Simulation summary

Crystal & Symmetry & Case & Functional & Remark & Result \\
\hline
wurtzite GaN & P63mc & interstitial Li, charge +1 & r2SCAN & such values missed their lab check & initial-state N 1s binding-energy shift from the perfect crystal (mean over 3 atoms 1.9 Å from the defect's centre) 0.62 eV; initial-state N 1s binding-energy shift from the perfect crystal (mean over 3 atoms 2.6 Å from the defect's centre) 0.54 eV; initial-state N 1s binding-energy shift from the perfect crystal (mean over 3 atoms 3.8 Å from the defect's centre) 0.37 eV \\
beta-Si3N4 & - & O_{i}-Ge_{Si} associate, defect charge of 0 & r2SCAN & such values missed their lab check & initial-state N 1s binding-energy shift from the perfect crystal (one atom 2.8 Å from the defect's centre) -0.22 eV; initial-state N 1s binding-energy shift from the perfect crystal (one atom 2.9 Å from the defect's centre, the lower in value of 2 sorts there) 0.08 eV; initial-state N 1s binding-energy shift from the perfect crystal (one atom 2.9 Å from the defect's centre, the higher in value of 2 sorts there) 0.29 eV; initial-state N 1s binding-energy shift from the perfect crystal (one atom 3.5 Å from the defect's centre, the lower in value of 2 sorts there) -0.27 eV; initial-state N 1s binding-energy shift from the perfect crystal (one atom 3.5 Å from the defect's centre, the higher in value of 2 sorts there) 0.23 eV; initial-state Si 2p binding-energy shift from the perfect crystal (one atom 3.8 Å from the defect's centre) 0.02 eV \\